## methylated amorphous SiO2 as a model for SiOCH, with 2.8 Si–CH3 nm⁻² and 1.4 OH nm⁻², reaction O-H* + Ru(tmm)(CO)3 → O-Ru(CO)3(tmm·H)* (Ru(tmm)(CO)3 = tricarbonyl(trimethylenemethane)ruthenium) at a full inhibitor layer of benzoic acid (bound by PhCOOH + OH* → C7H5O2* + H2O; 0.7 per nm²), 1.45 nm² cell
r2SCAN+rVV10 results
remark: one patch of a glass that a learned potential made; the slab may have a lower form
Bader charge of the reacting O atom at the transition state: -1.44 e
Bader charge of the reacting H atom at the transition state: 0.49 e
Bader charge of the reacting Ru atom at the transition state: 1.01 e
Bader charge of the reacting C atom at the transition state: -0.19 e

## a-Al2O3 with a surface OH coverage of 7.2 per nm², reaction O-H* + Ru(tmm)(CO)3 → O-Ru(CO)3(tmm·H)* (Ru(tmm)(CO)3 = tricarbonyl(trimethylenemethane)ruthenium) at a full inhibitor layer of bis(dimethylamino)dimethylsilane (bound by SiMe2(NMe2)2 + H* → SiC4H12N* + C2H7N; 1.8 per nm²), 1.11 nm² cell
r2SCAN+rVV10 results
remark: an unconfirmed saddle; one patch of a glass that a learned potential made; the slab has a lower form
Bader charge of the reacting O atom at the transition state: -1.37 e
Bader charge of the reacting H atom at the transition state: 0.42 e
Bader charge of the reacting Ru atom at the transition state: 1.09 e
Bader charge of the reacting C atom at the transition state: -0.18 e

## a-HfO2 with a surface OH coverage of 6.7 per nm², reaction O-H* + HfCp(NMe2)3 → O-Hf(C5H5)(NMe2)2* + HNMe2 (HfCp(NMe2)3 = (cyclopentadienyl)tris(dimethylamido)hafnium) at a full inhibitor layer of aniline (bound by aniline + OH* → C6H6N* + H2O; 4.2 per nm²), less one molecule per cell,, 1.19 nm² cell
r2SCAN+rVV10 results
remark: a surface atom is drawn up, over an unknown barrier; an unconfirmed saddle; one patch of a glass that a learned potential made
Bader charge of the reacting O atom at the transition state: -1.25 e
Bader charge of the reacting H atom at the transition state: 0.49 e
Bader charge of the reacting Hf atom at the transition state: 2.36 e
Bader charge of the reacting N atom at the transition state: -1.22 e